{"formula": "monoclinic Ca3Cu4Si2", "sg": "C2/m, #12", "xc": "r2SCAN", "hyperbolic bandwidth [eV]": 0.00, "average interband ε₂ between 800 and 2500 nm": 31}
{"formula": "hexagonal Al3LaZn2", "sg": "P6/mmm, #191", "xc": "r2SCAN", "absorptive part of the interband relative permittivity at 0.5 eV": 55, "absorptive part of the interband relative permittivity at 0.75 eV": 42, "absorptive part of the interband relative permittivity at 1 eV": 37, "absorptive part of the interband relative permittivity at 1.25 eV": 41, "absorptive part of the interband relative permittivity at 1.5 eV": 33, "absorptive part of the interband relative permittivity at 2 eV": 23}
{"formula": "tetragonal Ga2Pd9Zr", "sg": "P4/mmm, #123", "xc": "r2SCAN", "average Bader volume of Zr [Å^3]": 12.2, "average Bader volume of Pd [Å^3]": 16.1, "average Bader volume of Ga [Å^3]": 12.2}
{"formula": "tetragonal Bi2O6W", "sg": "P4_2/mnm, #136", "xc": "r2SCAN shifted to the HSE06 gap + SOC", "calculated blueshift of the absorption onset from the bandgap [eV]": 0.31, "direct absorption edge (α = 10 μm⁻¹) [eV]": 2.65, "absorption coefficient at 589 nm from direct transitions [per μm]": 0.00, "limiting efficiency of a 0.5-micrometre-thick solar cell based on the direct absorption spectrum [%]": 12.2}
{"formula": "tetragonal Ba2LuO4", "sg": "I4/mmm, #139", "xc": "r2SCAN", "reflectance at 450 nm [%]": 4, "reflectance at 550 nm [%]": 30, "reflectance at 633 nm [%]": 31, "reflectance at 650 nm [%]": 30}
{"formula": "La3Rh4Si4", "sg": "Immm", "xc": "r2SCAN", "hyperbolic bandwidth [eV]": 0.00, "average interband ε₂ between 800 and 2500 nm": 41}
{"formula": "trigonal FeMoO6Pa", "sg": "P-31c, #163", "xc": "r2SCAN+U", "effective mass of conduction electrons within the a–b plane [m0]": 1.1, "effective electron mass in the c direction [m0]": 1.8}
{"formula": "orthorhombic Na2PPd", "sg": "Cmcm, #63", "xc": "r2SCAN", "DOS at EF [per eV per atom]": 0.51}